Simulation summary

Q: What does CAM-B3LYP give for Rb2PdS2 in Immm (on the lattice of K2PdS2)?
A: The calculated minimum vertical band gap is 5.859 eV.

Task: estimate the HSE06 hybrid DFT result for Br₄Cl₂CsLiSn in #5 ((001) in-plane biaxial strain of -2%).
Answer: calculated minimum vertical band gap 3.483 eV, total energy per atom referenced to zero strain 2.123 meV/atom and average in-plane normal stress (+ tensile, − compressive) -0.480 GPa

Q: What does PBEsol+SOC give for AsGa₆N₅ in #157?
A: The calculated minimum vertical band gap is 0.956 eV.

Q: What does HSE06 hybrid DFT give for AuCoSe₂ in #194 (fixed AuCoS₂ cell) (remark: doubtful)?
A: The calculated minimum vertical band gap is 1.908 eV.